Computed values

HfCo2P2 [P-3m1], neutral N interstitial, 30-atom cell / PBEsol / DOS within ~0.4 eV of E$_{F}$: 0.616 states/eV per atom
tantalum tungsten molybdenum silicide (TaWMoSi$_{6}$) [I4mm] / LDA / DOS within ~0.4 eV of E$_{F}$: 0.208 states/eV per atom
Cr3Ir [Pm-3n], Mg substituting for Ir, 12.5% Mg / r2SCAN-L / DOS within ~0.4 eV of E$_{F}$: 1.307 states/eV per atom
ordered Sn$_{0.5}$Ge$_{0.5}$ [P$\bar{1}$], Al on the Sn site (site 2 of 3), 1 in 12 / r2SCAN+SOC / DOS within ~0.4 eV of E$_{F}$: 0.173 states/eV per atom